Crystal  Space group  Case  Functional  Remark  Result
Al5PdRh4  P4/mmm, no. 123  -  rVV10  -  DOS within ~0.4 eV of E_F 0.312 states/eV per atom
Ga3InP2Sb2  P-4m2, no. 115  -  B1WC  -  computed band gap 0.73 eV
PdMnP  P4/nmm, no. 129  (100) surface plane, t_film = 9.1 Å  HSE12s  -  net magnetization 1.25 Bohr magnetons per atom
trinickel boride  Cmcm, no. 63  (100) surface plane, t_film = 4.1 Å  DFT (LDA)  doubtful  work function Φ 4.97 eV